r2SCAN+rVV10 predicts that perovskite LaScO3 ((111) film at +2% biaxial strain, space group P21/c) (remark: not checked against measurements) has an effective coordination number of Sc of 6, a largest displacement of Sc from its ideal site of 0.00 Å and a largest displacement of O from its ideal site of 0.59 Å.
r2SCAN+rVV10 predicts that vacancy-compensated Sc-doped Pca2₁ Hf0.5Zr0.5O2, Sc on 6.25% of cation sites and vacancies on 1.56% of O sites (epitaxially strained to the (001) plane of the polar phase at +1% biaxial strain, in its own lowest-energy orientation, single Hf15Zr15Sc2O63 SQS) has an effective coordination number of Sc of 6.2, a mean bond length of Sc of 2.141 Å, an effective coordination number of Hf of 6.7, a mean bond length of Hf of 2.133 Å, an effective coordination number of Zr of 6.6 and a mean bond length of Zr of 2.145 Å.
r2SCAN+rVV10 gives tetragonal (P42/nmc) ZrO2 with Sc on 6.25% of the cation sites and compensating vacancies on 1.56% of the O sites (stress-free, one quasi-random Zr30Sc2O63 cell) an effective coordination number of Sc of 6.1, a mean bond length of Sc of 2.141 Å, an effective coordination number of Zr of 6.8, a mean bond length of Zr of 2.158 Å, an effective coordination number of O of 3.4 and a mean bond length of O of 2.157 Å.